Computed values

crystal & system & functional & remark & binding energy relative to interstitial H 6.9 Å into amorphous InGaZn4O7, bound positive, Fermi level at the amorphous InGaZn4O7 conduction band edge [eV] \\
\hline
C_O with added H near the a-Al2O3/a-InGaZn4O7 interface & 6.6 Å into the amorphous InGaZn4O7 from interface 1 & HSE06 hybrid DFT & one site in one model; includes a wider rearrangement of the stack; the passivant doesn't stay bonded at the defect; not checked against measurements & -0.18 \\